Calculated properties

cubic Laves phase Ru₂Gd; r2SCAN; net magnetization: 1.18 T; Fermi-level spin polarization: 45 %; vs observed: Ru2Gd (MgZn2 type, P63/mmc): saturation moment per atom 2.1 μB (0 K)